rhombohedral RbPmSe2 (rubidium promethium selenide) (R-3m)
functional: r2SCAN+rVV10
electron effective mass: 0.53 m_0

Na2CeScSe4 (P2/m)
functional: r2SCAN+rVV10
shortest Sc–Se bond length: 2.75 angstrom
shortest Ce–Se bond length: 2.93 angstrom
shortest Na–Se bond length: 2.93 angstrom

tetragonal intermetallic CsGa3 (I-4m2)
functional: r²SCAN
average net Bader charge per Cs atom: 0.67 e
average net Bader charge per Ga atom: -0.22 e

monoclinic intermetallic Pd8Cu2Au3 (P2/m)
functional: r²SCAN
Fermi-level density of states g(E_F) in the presence of SOC: 1.00 per eV per atom

hexagonal intermetallic Zr3Ni2AuZn3 (P-62m)
functional: r²SCAN
average imaginary part of the interband relative permittivity (800–2500 nm): 31

orthorhombic SrRuO3 (strontium ruthenium oxide) (Cmmm)
functional: r²SCAN
net spin moment: 0.00 μ_B/atom
measured: SrRuO3 (orthorhombic perovskite, Pnma): saturation moment per atom = 0.28 μB

monoclinic Co4La2Sr2Ba4O15 (Cc)
functional: r2SCAN+U shifted to the HSE06 gap
zero-frequency electronic refractive index: 2.04
high-frequency dielectric constant: 4.17
real part of the complex refractive index at 589 nm: 2.12
Δn (long-wavelength limit): 0.049
birefringence Δn at 589 nm: 0.061
Abbe's number: 17

Au3In3Sb (R-3)
functional: r²SCAN
average net Bader charge per Au atom: -0.81 e
average net Bader charge per In atom: 0.71 e
average net Bader charge per Sb atom: 0.30 e